Fe3RhAl4 (I4/mmm) (double counting: fixed, bands: r2scan, kelvin: 600) was studied in r2SCAN+DMFT at 600 K with a fixed double counting, paramagnetic, where its paramagnet's gap by DMFT equals 0.0 eV, its paramagnet's largest lasting local moment along one axis by DMFT equals 0.70 μB and its largest instantaneous local moment along one axis by DMFT equals 1.74 μB.
Cu3GeO5 (P2/m) was studied in r2SCAN meta-GGA (remark: the magnetic order is undecided), where its largest atomic moment equals 0.61 μB, its magnetisation equals 0.00 T and its lead of parallel spins over the best other order equals -31 meV per magnetic atom.
Within r2SCAN+rVV10, SnTeS4 (P-3m1) is found to have a formation energy of -0.2 eV per atom.
Ag4TaSb3O12 (R3m) was studied in r2SCAN meta-GGA, where its bulk modulus equals 148 GPa.
Within HSE06 hybrid DFT, Fr4SrCdPo4 (I222) is found to have a theoretical least direct gap of 1.99 eV.
AgBi2GaO5 (P-1) was studied in r2SCAN+rVV10, where its volume equals 15 Å³ per atom.
La2ThSi3O11 (Pn-3) was studied in r2SCAN meta-GGA, where its theoretical least direct gap equals 4.95 eV.
Within rev-vdW-DF2, Cu(SCN)2 (P-1) is found to have a net magnetic moment of 0.0 μB per atom.
The (111) face of Re3Co (Pm-3n) (no spin) was studied in DFT (PBEsol), where its surface energy equals 3.3 J/m².
Within r2SCAN+U, Ca2La2Cu3O8 (I4/mmm) is found to have a largest atomic moment of 0.58 μB and a magnetisation of 0.00 T.
Within optB86b-vdW, AsSeS (C2/m) is found to have a formation energy of 0.0 eV per atom.
Within r2SCAN+U, Y15Fe4ScTa4O40 (Pm) is found to have a density of 5.92 g/cm³.
The (001) face of BiSbCl8 (P-1) was studied in r2SCAN+rVV10, where its ionization potential equals 8.1 eV.
Within r2SCAN+rVV10, RhVS3 (P21/c) is found to have a largest atomic moment of 1.53 μB, a magnetisation of 0.00 T and a lead of parallel spins over the best other order of -36 meV per magnetic atom.
Within r2SCAN+rVV10, SbI2F (P-1) is found to have a formation energy of -1.0 eV per atom.
Within r2SCAN meta-GGA, Gd3Sc5O12 (Ia-3d) is found to have a density of 5.54 g/cm³, an energy above competing phases of 91 meV/atom and a cohesive energy of 7.04 eV/atom.
Within r2SCAN meta-GGA, InNbWN4 (Imm2) is found to have a net magnetic moment of 0.0 μB per atom.
Within r2SCAN meta-GGA, Sr2La2FeTi3SiN7 (P21/m) is found to have a largest atomic moment of 2.32 μB, a magnetisation of 0.00 T and a size of the spin polarisation at Fermi level of 0.00 %.
Within r2SCAN meta-GGA, TiTaCr (C2) is found to have a density of 9.62 g/cm³, an energy above competing phases of 51 meV/atom, a cohesive energy of 5.33 eV/atom and a states at Fermi level of 0.74 per eV per atom.
Tm2Te (P63/mmc) was studied in DFT (PBEsol), where its shear modulus equals 37.1 GPa and its Young's modulus equals 92 GPa.
Within r2SCAN+U, NiGeWO6 (P2/c) is found to have a formation energy of -1.9 eV per atom.
Ti12CrAl3 (P-6m2) was studied in r2SCAN meta-GGA, where its density equals 4.41 g/cm³, its cohesive energy equals 4.58 eV/atom and its states at Fermi level equals 0.694 per eV per atom.
Within r2SCAN+U, La4Cu3FeO12 (R-3) is found to have a formation energy of -2.4 eV per atom.
Sr4O3 (C2/m) was studied in r2SCAN meta-GGA (remark: the magnetic order is undecided), where its largest atomic moment equals 0.09 μB, its magnetisation equals 0.01 T and its size of the spin polarisation at Fermi level equals 22 %.